Relaxed structures from a DFT study of the reaction Si3H8* → SiH3SiH2* + SiH3* on Si-terminated Mo3Si(110) precovered with 3.7 PF3 per nm²

They can include metastable forms and reference structures, such as a clean host or a free molecule. Learned potentials proposed many of the starting structures, and made any amorphous part.

A slab (F15Mo48P5Si24), relaxed in rev-vdW-DF2 with the first 32 atoms held:
92
Lattice="11.9807 0 0 -3.9936 11.2955 0 0 0 25" pbc="T T F"
Si 5.99 0 6
Si 9.984 1.412 6
Si 1.997 2.824 6
Si 5.99 4.236 6
Si -1.997 5.648 6
Si 1.997 7.06 6
Si 5.99 8.472 6
Si -1.997 9.884 6
Mo 0.499 0.706 6.865
Mo 3.494 0.706 6.865
Mo -0.499 3.53 6.865
Mo 8.486 3.53 6.865
Mo 4.493 6.354 6.865
Mo 7.488 6.354 6.865
Mo 0.499 9.178 6.865
Mo 3.494 9.178 6.865
Mo 7.987 0.706 7.729
Mo 5.99 2.118 7.729
Mo 3.994 3.53 7.729
Mo 1.997 4.942 7.729
Mo 0 6.354 7.729
Mo -1.997 7.766 7.729
Mo 7.987 9.178 7.729
Mo 5.99 10.589 7.729
Mo 1.498 2.118 8.594
Mo 10.483 2.118 8.594
Mo 6.489 4.942 8.594
Mo 9.485 4.942 8.594
Mo 2.496 7.766 8.594
Mo 5.491 7.766 8.594
Mo -1.498 10.589 8.594
Mo 1.498 10.589 8.594
Si 3.981 1.411 9.424
Si 7.991 2.832 9.422
Si -0.011 4.239 9.449
Si 3.986 5.656 9.444
Si 7.991 7.047 9.448
Si 3.997 9.868 9.422
Si -3.985 11.29 9.443
Si 0.001 8.474 9.46
Mo 9.453 0.594 10.3
Mo 6.557 0.803 10.297
Mo 5.397 3.467 10.309
Mo 2.508 3.641 10.31
Mo 1.435 6.294 10.325
Mo -1.446 6.424 10.323
Mo -2.536 9.098 10.314
Mo 6.586 9.226 10.309
Mo -0.007 2.11 11.139
Mo 9.958 3.499 11.143
Mo 7.967 4.911 11.148
Mo 2.017 9.201 11.141
Mo 2.003 0.72 11.152
Mo 5.987 6.346 11.152
Mo 4.006 7.774 11.16
Mo 0.019 10.61 11.154
Mo 4.429 2.025 12.064
Mo 7.525 2.169 12.118
Mo 4.428 10.502 12.062
Mo 8.383 7.6 12.248
Mo 0.368 4.773 12.253
Mo 3.583 5.062 12.263
Mo -0.358 7.954 12.261
Mo 7.577 10.72 12.258
Si 9.909 1.34 12.65
Si -1.941 5.729 12.634
Si -2.07 9.804 12.637
Si 6.049 0.084 12.665
Si 2.075 2.9 12.656
Si 5.952 4.146 12.668
Si 1.949 6.962 12.655
Si 6.042 8.577 12.662
P -0.08 4.251 14.563
P 3.8 5.164 14.634
P 8.163 7.109 14.593
P 0.101 8.572 14.558
P 7.687 11.033 14.619
F 10.815 3.119 14.81
F 1.394 9.465 14.797
F 7.844 5.605 14.979
F 0.555 0.979 15.091
F 4.947 6.095 15.196
F -0.881 9.51 15.378
F 1.02 3.655 15.534
F 4.105 3.883 15.504
F 7.03 7.751 15.491
F 6.4 11.284 15.503
F -0.697 5.271 15.593
F 2.654 5.758 15.553
F 9.354 7.324 15.605
F 8.367 9.993 15.594
F 0.397 7.549 15.715
